GaNaSiSe₄ (space group Cmcm)
functional: r2SCAN+rVV10
average volume per atom: 25 Å3/atom

Na4HgTl3 (space group P-4m2)
functional: r²SCAN
formation energy per atom: -0.2 eV atom⁻¹

RhPt2Al3 (space group P4/mmm)
functional: r²SCAN
rhodium 4d density of states at the Fermi energy per eV per rhodium atom: 0.38
platinum 5d density of states at the Fermi energy per eV per platinum atom: 0.33
aluminum 3p density of states at the Fermi energy per eV per aluminum atom: 0.21

lead manganese neptunium sulfide (Pb₂MnNpS₅) (space group Cmc2₁)
functional: r²SCAN
modulus of the Mn atomic spin moment with SO coupling: 4.05 Bohr magnetons
modulus of the Np atomic spin moment with SO coupling: 2.78 Bohr magnetons

nickel vanadium selenide (NiV₂Se₄) (space group P3̄m1)
functional: r2SCAN+rVV10
bulk elastic modulus: 48 GPa

Pd4SbTe (space group Cmc21)
functional: r²SCAN
energy width ΔE of the hyperbolic window: 0.00 eV
interband ε_2 averaged over 800–2500 nm: 45

ZrMo2O8 (space group P-3m1)
functional: r2SCAN shifted to the HSE06 gap
direct absorption edge (α = 1 μm⁻¹): 4.70 eV
calculated absorption onset energy minus bandgap: 0.08 eV
direct absorption edge (α = 10 μm⁻¹): 5.11 eV
α_direct at λ = 589 nm: 0.00 per μm
limiting efficiency of a 0.5-micrometre-thick solar cell based on the direct absorption spectrum: 0.0 %

SrSn2Se4 (space group Pnma)
functional: r2SCAN+rVV10
5s orbital population per Sn atom (occupied states): 1.6
occupied Sn 5s band center relative to the valence band maximum: -6.54 eV
5p orbital population per Sn atom (occupied states): 1.8
4p orbital population per Se atom (occupied states): 4.8
occupied Se 4p band center relative to the valence band maximum: -2.49 eV

La₃Co₂ intermetallic (space group R3̄c)
functional: r²SCAN
net magnetization: 0.0 μB/atom

Ti₅CuBi₃ intermetallic (space group P6₃/mcm)
functional: r²SCAN
N(E_F) including spin-orbit coupling: 0.56 per eV per atom

Ba₃GeO (space group Imma)
functional: r2SCAN+rVV10
magnitude of C_Q(O): 0.450 MHz
highest O NQR frequency: 0.130 MHz

silver copper manganese fluoride (Ag₂CuMnF₈) (space group C2)
functional: r2SCAN+U
average Ag Bader charge: 1.08 e
average Cu Bader charge: 1.45 e
average Mn Bader charge: 2.04 e
average F Bader charge: -0.71 e